First-principles data

[r2SCAN+rVV10] InSi2AsSe6 [P-31c, trigonal]: calculated direct gap Eg^dir = 1.07 eV
[HSE06] AgMgBeAlTe4 [I-4, tetragonal]: calculated direct gap Eg^dir = 2.68 eV, calculated band gap including spin-orbit coupling = 2.44 eV, theoretical density = 4.85 g/cc, formation energy with respect to competing phases = 18 meV/atom
[r2SCAN+U] MgMnB2O5 [P-1]: magnetic moment per atom = 0.00 Bohr magnetons per atom
[r²SCAN] HfTiBe2Si2 [P-3m1, trigonal]: bulk modulus B0 = 147 GPa